Computed values

high quartz (SiO2), ε_[0001] = +3%, uniaxial by r2SCAN meta-GGA -> m_e* 0.52 m_e [measured: SiO2 (amorphous): electron mass 0.5 m_e (film, tunnelling effective mass, thermally grown thin oxide, Fowler-Nordheim tunnelling)]
LaLuAl2O6 (I-42m), +3.6% uniaxial strain along [001] by PBE+D3(BJ) -> m_e* 0.74 m_e
Pb3SnTi2O9 (P4/mmm) by r2SCAN meta-GGA -> m_e* 0.75 m_e
Zn2SSe (P-4m2), +1.5% biaxial strain in the (001) plane by DFT (PBE) -> m_e* 0.12 m_e
CdZnGe2O6 (R3) by DFT (PBE) -> m_e* 0.21 m_e
La3NbO7 (Cmcm), +1% biaxial strain in the (001) plane by DFT (PBE) (remark: doubtful) -> m_e* 1.34 m_e
NaZnCO3F (P-6m2), external pressure of 2 GPa by DFT (PBE) -> m_e* 0.43 m_e
GeSi9 (Cm), external pressure of 3 GPa by DFT (PBEsol) (remark: doubtful) -> m_e* 0.26 m_e
SiGe (Cm) by DFT-LDA (remark: doubtful) -> m_e* 0.25 m_e
LaLuTaNbO8 (P2), +2% biaxial strain in the (010) plane by AM05 -> m_e* 2.51 m_e
PbZn3S4 (P3m1) by PW91 -> m_e* 0.67 m_e
HfZrS3Se (P3m1) by GLLB-SC -> m_e* 0.57 m_e
CdZnTe2 (P3m1), under biaxial strain of +2% in the (0001) plane, other dimensions fixed by r2SCAN meta-GGA -> m_e* 0.10 m_e
Li2TiO3 (C2/c) by DFT (PBE) -> m_e* 1.02 m_e
Cu2Cd3P10 (R3m), ε_[1-100] = +1%, uniaxial by rSCAN (remark: doubtful) -> m_e* 0.24 m_e
Sn3SiO8 (Cmmm), ε_[001] = +3%, uniaxial by GLLB-SC -> m_e* 0.25 m_e
Zn3P2O8 (C2/c), +2.4% uniaxial strain along [001] by DFT (PBE) -> m_e* 0.45 m_e
rhombohedral RbGeI3 (R3m), +1.5% biaxial strain in the (10-10) plane by DFT (PBEsol) (remark: doubtful: the k-mesh, or the interpolation on it, may be too coarse) -> m_e* 0.13 m_e
KTaO3 (R-3) by DFT (PBE) (remark: doubtful) -> m_e* 2.88 m_e [measured: KTaO3 (Pm-3m): electron mass 0.5 m_e (density-of-states, degenerate n-type, Schottky barrier tunnelling)]
SnSiO4 (C2), +1.6% uniaxial strain along [010] by DFT-LDA -> m_e* 0.72 m_e
Hg2ZnTe3 (C2), ε_[100] = +1%, uniaxial by r2SCAN+SOC -> m_e* 0.24 m_e
h-BN (P63/mmc), (0001)-plane biaxial strain: +2% by non-SCC DFTB+LJ (tight binding) -> m_e* 0.62 m_e
KCuZrS3 (Cmcm), (100)-plane biaxial strain: +2% by DFT-LDA (remark: doubtful) -> m_e* 0.56 m_e
La4Y2O9 (C2/m), (001)-plane biaxial strain: +2% by LAK -> m_e* 1.31 m_e
cubic perovskite RbMgF3 (Pm-3m) by DFT-LDA -> m_e* 0.46 m_e
Sn2Ge2STe3 (Cm) by TASK (remark: doubtful) -> m_e* 0.19 m_e
open-framework Si (Si24), external pressure of 8 GPa by GFN1-xTB (tight binding) (remark: doubtful) -> m_e* 0.49 m_e [measured: Si (phase not stated) at ambient pressure: electron mass 0.19 m_e (lowest value of the anisotropic mass)]
Al7P3As4 (C2), (001)-plane biaxial strain: +1% by DFT (PBE) -> m_e* 0.33 m_e
TiWO5 (I4mm) by DFT (PBE) (remark: doubtful) -> m_e* 0.39 m_e
LiAgTaNbO6 (R3), in the unit cell of NaLiTaNbO6 by DFT (PBEsol) -> m_e* 1.28 m_e
BaCaTi2O6 (P4/mmm), (001)-plane biaxial strain: -0.75% by DFT (PBE) -> m_e* 0.55 m_e
6H-ZnSe, +3% [1-100] uniaxial strain, lateral dimensions fixed by RPBE -> m_e* 0.11 m_e [measured: unstrained ZnSe (zincblende, F-43m): electron mass 0.14 m_e]